Computed values

formula & case & theory & remark & result \\
\hline
CH$_3$C(CH)CHC(CH)CH$_3$(ads) → CH$_3$C(C)CHC(CH)CH$_3$(ads) + H(ads) on the Ru(10$\bar{1}$5) surface & - & RPBE//rev-vdW-DF2 & not checked against measurements & reaction energy (each species adsorbed separately) -0.29 eV \\
HfO$_2$($\bar{1}$11) (monoclinic phase, bare surface) & etch step *HfBr + HBr(g) → *HfBr-Br + H (on 1 O) (HBr splitting its H-Br bond; once the site has reacted with 1 HBr), cell area 1.31 nm² & r2SCAN+rVV10 & not checked against measurements; other bonds change too; the product isn't quite the equation's & reaction energy (from the separated reactants to the product) -1.03 eV \\
amorphous SiO2 with 4.1 OH per nm² & reaction O-[C3H9Si]* + HfCp2Me2 → O-Hf(C5H5)2Me* + [C3H9Si]Me (HfCp2Me2 = bis(cyclopentadienyl)dimethylhafnium) at a full inhibitor layer of (dimethylamino)trimethylsilane (bound by SiMe3(NMe2) + H* → SiC3H9* + C2H7N; 2.8 per nm²), less one molecule per cell,, 1.45 nm² cell & optB88-vdW//r2SCAN+rVV10 & not checked against measurements; one patch of a glass that a learned potential made; the separated products may be too high; the slab has a lower form & reaction energy (from the separated reactants to the separated products) -0.73 eV \\
MoOBr$_2$(ads) → MoOBr(ads) + Br(ads) on the Mo(111) surface & - & RPBE//rev-vdW-DF2 & this method puts whole depositions too far uphill & reaction energy (each species adsorbed separately) -0.25 eV \\
amorphous Al$_2$O$_3$ surface with an OH density of 7.2 nm⁻² & reaction Mo(CO)6 → Mo(CO)5* + CO at a full inhibitor layer of trichloro(propyl)silane (bound by Si(nPr)Cl3 + H* → SiC3H7Cl2* + HCl; 2.7 per nm²), less one molecule per cell,, supercell area of 1.11 nm² & HSE06-D3(BJ)//r2SCAN+rVV10 & not checked against measurements; one patch of a glass that a learned potential made; the slab has a lower form & reaction energy (from the separated reactants to the adsorbed products) -0.01 eV \\
bare Ir(111) & reaction Me* + H* → CH4 (ligand's removal by adsorbed hydrogen; following CH4 → Me* + H*), 1.02 nm² cell & RPBE//r2SCAN+rVV10 & not checked against measurements & reaction energy (to the separated products) -0.48 eV; reaction energy (to the adsorbed products, before desorption) -0.35 eV; desorption energy of the gaseous product -0.14 eV \\
adsorbate-free Cu(110) & etch step Cl2(g) → 2 Cl (each on 2 Cu) (Cl2 breaking its Cl-Cl bond), cell area 1.08 nm² & rev-vdW-DF2//r2SCAN+rVV10 & not checked against measurements & reaction energy (from the separated reactants to the product) -4.39 eV \\
hydrogen-terminated silicon (111) with one Si-H bond per top-layer atom & etch step (*Si)GeH2F → *SiF + GeH2(g) (GeH2 leaving), in-plane cell area of 1.15 nm² & HSE06-D3(BJ)//r2SCAN+rVV10 & r2SCAN+rVV10 missed its lab check on desorption & reaction energy (to the separated products) 1.75 eV \\
the reaction H2O* → OH* + H* on Si-terminated MnP-type RhSi(011) (axes b < a < c) & - & rev-vdW-DF2 & not checked against measurements & reaction energy (each species adsorbed separately) -0.85 eV \\
reaction RhO(MeCp)* → Rh(MeCp)* + O* on Rh(211) & - & RPBE//rev-vdW-DF2 & this method puts whole depositions too far uphill & reaction energy (each species adsorbed separately) -0.63 eV \\
reaction CH$_3$CH(CH$_2$)CH$_3$(a) → CH$_3$CH(CH)CH$_3$(a) + H(a) on Al-terminated γ-TiAl(110) & - & optB88-vdW//rev-vdW-DF2 & not checked against measurements & reaction energy (each species adsorbed separately) -0.39 eV \\